Q: What does HSE06-D3(BJ)//r2SCAN+rVV10 with a CCSD(T) cluster correction give for the reaction OH* + NH3 → NH2* + H2O (surface group's replacement) on α-cristobalite SiO2(101) surface with 4.9 single silanol groups/nm² (simulation box cross-sectional area: 1.63 nm2) (remark: not checked against measurements)?
A: The E_ads before reaction (negative = bound) is -0.70 eV, the energy of the separated products relative to the separated reactants is 0.43 eV, the ΔE (separated reactants → adsorbed products, before desorption) is -0.24 eV and the desorption energy E_des of the gaseous product is 0.66 eV.